[hybrid DFT (HSE06)] Fe5Co3Pd2 (P4/mmm), (101) surface, 8.1 Å film: magnetization M = 2.19 μB/atom